Simulation summary

compound, case, theory, energy of mixing from PdNb2S6 and PdNb2Se6 as such sheets [meV/atom]
Nb2 Pd1 S1 Se5, sheet, PET-OMat-S (machine-learned potential), -0.872